ordered CuGaTe1.5Se0.5 [#5] by DFT (r2SCAN) -> rms deviation of copper atoms from their equilibrium positions along one axis at 0 K 5.1 pm, rms deviation of copper atoms from their equilibrium positions along one axis at 300 K 12.3 pm, rms deviation of gallium atoms from their equilibrium positions along one axis at 0 K 4.5 pm, rms deviation of gallium atoms from their equilibrium positions along one axis at 300 K 10.3 pm, rms deviation of selenium atoms from their equilibrium positions along one axis at 0 K 4.2 pm, rms deviation of selenium atoms from their equilibrium positions along one axis at 300 K 9.7 pm
MgB4 [Pnma] by DFT (r2SCAN) -> rms deviation of boron atoms from their equilibrium positions along one axis at 0 K 5.2 pm, rms deviation of boron atoms from their equilibrium positions along one axis at 300 K 6.2 pm, rms deviation of magnesium atoms from their equilibrium positions along one axis at 0 K 5.9 pm, rms deviation of magnesium atoms from their equilibrium positions along one axis at 300 K 9.5 pm
La3CuSiSe7 [P63] by DFT (r2SCAN) -> rms deviation of silicon atoms from their equilibrium positions along one axis at 0 K 4.8 pm, rms deviation of silicon atoms from their equilibrium positions along one axis at 300 K 8.8 pm, rms deviation of copper atoms from their equilibrium positions along one axis at 0 K 5.1 pm, rms deviation of copper atoms from their equilibrium positions along one axis at 300 K 11.8 pm, rms deviation of selenium atoms from their equilibrium positions along one axis at 0 K 4.3 pm, rms deviation of selenium atoms from their equilibrium positions along one axis at 300 K 9.3 pm
layered perovskite distrontium titanate by DFT (r2SCAN) -> rms deviation of oxygen atoms from their equilibrium positions along one axis at 0 K 6.0 pm, rms deviation of oxygen atoms from their equilibrium positions along one axis at 300 K 8.8 pm, rms deviation of titanium atoms from their equilibrium positions along one axis at 0 K 3.7 pm, rms deviation of titanium atoms from their equilibrium positions along one axis at 300 K 6.2 pm, rms deviation of strontium atoms from their equilibrium positions along one axis at 0 K 4.0 pm, rms deviation of strontium atoms from their equilibrium positions along one axis at 300 K 7.9 pm
Sr2ScSbO6 [P21/c] by DFT (r2SCAN) -> rms deviation of oxygen atoms from their equilibrium positions along one axis at 0 K 5.9 pm, rms deviation of oxygen atoms from their equilibrium positions along one axis at 300 K 8.8 pm, rms deviation of scandium atoms from their equilibrium positions along one axis at 0 K 3.8 pm, rms deviation of scandium atoms from their equilibrium positions along one axis at 300 K 5.9 pm, rms deviation of strontium atoms from their equilibrium positions along one axis at 0 K 4.1 pm, rms deviation of strontium atoms from their equilibrium positions along one axis at 300 K 8.4 pm
LiGe2N3 [Cmc21] by DFT (r2SCAN) -> rms deviation of lithium atoms from their equilibrium positions along one axis at 0 K 7.9 pm, rms deviation of lithium atoms from their equilibrium positions along one axis at 300 K 9.8 pm, rms deviation of nitrogen atoms from their equilibrium positions along one axis at 0 K 5.1 pm, rms deviation of nitrogen atoms from their equilibrium positions along one axis at 300 K 6.7 pm, rms deviation of germanium atoms from their equilibrium positions along one axis at 0 K 3.3 pm, rms deviation of germanium atoms from their equilibrium positions along one axis at 300 K 5.5 pm
ordered Cd0.2Zn0.8Se0.8S0.2 [#44] by DFT (r2SCAN) -> rms deviation of cadmium atoms from their equilibrium positions along one axis at 0 K 4.6 pm, rms deviation of cadmium atoms from their equilibrium positions along one axis at 300 K 12.7 pm
SrTaF7 [P21/m] by DFT (r2SCAN) -> rms deviation of fluorine atoms from their equilibrium positions along one axis at 0 K 6.5 pm, rms deviation of fluorine atoms from their equilibrium positions along one axis at 300 K 12.6 pm, rms deviation of strontium atoms from their equilibrium positions along one axis at 0 K 4.2 pm, rms deviation of strontium atoms from their equilibrium positions along one axis at 300 K 9.3 pm, rms deviation of tantalum atoms from their equilibrium positions along one axis at 0 K 3.0 pm, rms deviation of tantalum atoms from their equilibrium positions along one axis at 300 K 7.9 pm
CsCuSe4Sm2 [#63] by DFT (r2SCAN) -> rms deviation of copper atoms from their equilibrium positions along one axis at 0 K 5.3 pm, rms deviation of copper atoms from their equilibrium positions along one axis at 300 K 12.7 pm, rms deviation of selenium atoms from their equilibrium positions along one axis at 0 K 4.3 pm, rms deviation of selenium atoms from their equilibrium positions along one axis at 300 K 10.0 pm, rms deviation of cesium atoms from their equilibrium positions along one axis at 0 K 4.4 pm, rms deviation of cesium atoms from their equilibrium positions along one axis at 300 K 11.8 pm
rhombohedral tetraaluminium tricarbide by DFT (r2SCAN) -> rms deviation of carbon atoms from their equilibrium positions along one axis at 0 K 5.1 pm, rms deviation of carbon atoms from their equilibrium positions along one axis at 300 K 6.3 pm, rms deviation of aluminum atoms from their equilibrium positions along one axis at 0 K 4.6 pm, rms deviation of aluminum atoms from their equilibrium positions along one axis at 300 K 6.4 pm
AZTS [#121] by DFT (r2SCAN) -> rms deviation of tin atoms from their equilibrium positions along one axis at 0 K 4.0 pm, rms deviation of tin atoms from their equilibrium positions along one axis at 300 K 10.5 pm
ordered Mg0.5Cd0.5Se [#160] by DFT (r2SCAN) -> rms deviation of magnesium atoms from their equilibrium positions along one axis at 0 K 6.1 pm, rms deviation of magnesium atoms from their equilibrium positions along one axis at 300 K 13.4 pm, rms deviation of selenium atoms from their equilibrium positions along one axis at 0 K 4.7 pm, rms deviation of selenium atoms from their equilibrium positions along one axis at 300 K 12.9 pm, rms deviation of cadmium atoms from their equilibrium positions along one axis at 0 K 4.8 pm, rms deviation of cadmium atoms from their equilibrium positions along one axis at 300 K 14.9 pm